DFT results

formula  space group  system  theory  remark  result  measured
InPdTiZr  P4mm  -  DFT (LDA)  doubtful  mean Fermi velocity 2.770 10⁵ m/s  -
V2SrBa2O8  R-3m  -  hybrid DFT (HSE06)  -  calculated band gap 5.4 eV  -
Hf2BSe MAX phase  -  -  BLYP  -  formation energy -1.0 eV/atom  -
zinc-blende beryllium selenide  -  -1.5% isotropic strain within the (001) plane  hybrid DFT (HSE06)  -  calculated smallest direct gap 5.460 eV  unstrained BeSe (zincblende, F-43m): smallest direct gap = 5.5 eV (direct gap at zone centre)